Computed values

formula, system, method, remark, result
"indium gallium oxide (amorphous, 1 In per 5 Ga)", "Ga atom (bonded to 4 O; to 5 O without the defect; 2.24 Å from the defect) at an O vacancy holding one H (charge -1; as H on metal; the missing O was bonded to 3 Ga; nearest metals Ga at 1.9 Å, Ga at 2.1 Å, Ga at 2.2 Å, Ga at 3.2 Å and Ga at 3.3 Å)", r²SCAN, "such values missed their lab check; a learned potential made the glass; metals trap two of the electrons, and in HSE06 such forms are almost never as stable as charge +1", C_Q(⁷¹Ga) 21.2 MHz; quadrupolar asymmetry parameter ηQ 0.20
non-crystalline In–Ga–Zn oxide with [In]:[Ga]:[Zn] = 1:2:1, "Ga atom (neighbours O at 1.89, 1.90, 1.93 and 2.25 Å; H at 1.62 Å; nearest metal Zn at 2.91 Å; 1.62 Å from the defect) at an O vacancy holding two H (charge 0; as two H on metals; the missing O was bonded to 2 Ga and 1 Zn; nearest metals Ga at 1.7 Å, Zn at 2.6 Å, Ga at 2.6 Å, Ga at 3.1 Å and Ga at 3.1 Å)", LAK on r²SCAN geometries, such values missed their lab check; a learned potential made the glass; includes a lasting rearrangement of the glass, C_Q(⁷¹Ga) 25.8 MHz; quadrupolar asymmetry parameter ηQ 0.38
"gallium zinc oxide (amorphous, 1 Ga per 2 Zn)", "Ga atom (bonded to 5 O; 2.47 Å from the defect) at interstitial H (charge +1; as a hydroxyl; nearest metals Ga at 2.5 Å, Zn at 2.6 Å, Zn at 2.7 Å, Ga at 2.8 Å and Zn at 3.0 Å)", HSE06 on r²SCAN geometries, "such values missed their lab check; a learned potential made the glass; includes a lasting rearrangement of the glass; the sign means little, as η is near 1", C_Q(⁷¹Ga) 10.9 MHz
"gallium zinc oxide (amorphous, 5 Ga per 1 Zn)", "Ga atom (bonded to 4 O; 3.94 Å from the defect) at an O vacancy holding one H (charge +1; as H on metal; the missing O was bonded to 3 Ga; nearest metals Ga at 1.6 Å, Ga at 2.0 Å, Ga at 3.0 Å, Ga at 3.1 Å and Zn at 3.3 Å)", HSE06 on r²SCAN geometries, such values missed their lab check; a learned potential made the glass; includes a lasting rearrangement of the glass, C_Q(⁷¹Ga) -11.2 MHz
"indium gallium oxide (amorphous, 1 In per 2 Ga)", "Ga atom (bonded to 5 O; 3.35 Å from the defect) at an O vacancy (charge +2; the missing O was bonded to 1 In and 2 Ga; nearest metals Ga at 2.1 Å, Ga at 2.2 Å, In at 2.9 Å, In at 3.3 Å and Ga at 3.4 Å)", r²SCAN, such values missed their lab check; a learned potential made the glass, C_Q(⁷¹Ga) -29.0 MHz; quadrupolar asymmetry parameter ηQ 0.59
amorphous In-Ga-Zn oxide (In:Ga:Zn = 2:3:1), "Ga atom (bonded to 4 O; 3.56 Å from the defect) at an O vacancy (charge +2; the missing O was bonded to 1 In and 2 Ga; nearest metals Ga at 1.9 Å, In at 2.0 Å, Ga at 2.2 Å, In at 2.9 Å and Ga at 3.6 Å)", HSE06 on r²SCAN geometries, such values missed their lab check; a learned potential made the glass; includes a lasting rearrangement of the glass, C_Q(⁷¹Ga) -15.9 MHz
non-crystalline In–Ga–Zn oxide with [In]:[Ga]:[Zn] = 1:4:1, "Ga atom (bonded to 6 O; 3.61 Å from the defect) at interstitial H (charge -1; as a hydroxyl; nearest metals Ga at 2.5 Å, Ga at 2.6 Å, In at 2.8 Å, Ga at 2.8 Å and Ga at 3.6 Å)", HSE06 on r²SCAN geometries, "such values missed their lab check; a learned potential made the glass; metals trap two of the electrons, and in HSE06 such forms are almost never as stable as charge +1", C_Q(⁷¹Ga) -23.3 MHz
non-crystalline Ga2O3, "Ga atom (with a share of the trapped electrons; neighbours O at 2.11, 2.17 and 2.18 Å; nearest metal Ga at 3.08 Å; 3.15 Å from the defect) at interstitial H (charge -1; as a hydroxyl; nearest metals Ga at 2.5 Å, Ga at 2.6 Å, Ga at 2.9 Å, Ga at 3.2 Å and Ga at 3.2 Å)", r²SCAN, such values missed their lab check; a learned potential made the glass; it may ionize in a larger cell; metals trap two of the electrons, C_Q(⁷¹Ga) 9.9 MHz; quadrupolar asymmetry parameter ηQ 0.76
non-crystalline In–Ga–Zn oxide with [In]:[Ga]:[Zn] = 3:2:1, "Ga atom (bonded to 5 O; 2.49 Å from the defect) at interstitial H (charge +1; as a hydroxyl; nearest metals Ga at 2.5 Å, In at 2.6 Å, In at 2.8 Å, In at 3.1 Å and In at 3.3 Å)", HSE06 on r²SCAN geometries, such values missed their lab check; a learned potential made the glass, C_Q(⁷¹Ga) -14.5 MHz
"indium gallium oxide (amorphous, 1 In per 1 Ga)", "Ga atom (with a share of the trapped electrons; neighbours O at 1.89, 1.91, 2.06 and 2.08 Å; nearest metal In at 2.75 Å; 1.75 Å from the defect) at an O vacancy (charge 0; the missing O was bonded to 1 In and 2 Ga; nearest metals In at 1.5 Å, Ga at 1.8 Å, Ga at 2.5 Å, Ga at 3.0 Å and Ga at 3.6 Å)", HSE06 on r²SCAN geometries, "such values missed their lab check; a learned potential made the glass; the sign means little, as η is near 1", C_Q(⁷¹Ga) -21.2 MHz; quadrupolar asymmetry parameter ηQ 0.99
"indium gallium oxide (amorphous, 3 In per 1 Ga)", "Ga atom (bonded to 6 O; 3.34 Å from the defect) at an O vacancy holding one H (charge +1; as H on metal; the missing O was bonded to 4 In; nearest metals In at 2.2 Å, In at 2.4 Å, In at 2.6 Å, In at 2.7 Å and Ga at 2.9 Å)", LAK on r²SCAN geometries, such values missed their lab check; a learned potential made the glass, C_Q(⁷¹Ga) 19.1 MHz
amorphous phase of InGaZnO4 (3 K/ps quench), "Ga atom (neighbours O at 1.82, 1.95 and 1.98 Å; H at 1.56 Å; nearest metal Zn at 3.08 Å; 1.56 Å from the defect) at an O vacancy holding one H (charge -1; as H on metal; the missing O was bonded to 3 Ga; nearest metals Ga at 1.7 Å, Ga at 2.0 Å, Ga at 2.2 Å, Ga at 3.0 Å and Zn at 3.3 Å)", LAK on r²SCAN geometries, "such values missed their lab check; a learned potential made the glass; metals trap two of the electrons, and in HSE06 such forms are almost never as stable as charge +1", C_Q(⁷¹Ga) 27.4 MHz; quadrupolar asymmetry parameter ηQ 0.84